Simulation summary

Formula, Space group, System, Method, Remark, Result
MgYAlSn₂, P3m1, constrained to the MgYAlGe₂ lattice, PET-OMat-S (machine-learned potential), -, lowest optical phonon at the zone centre (negative if imaginary) 98.73 cm⁻¹
NbS, P6̄m2, +1% biaxial strain parallel to (101̄0), GGA-PBEsol, without LO-TO splitting, highest zone-center phonon 364 cm-1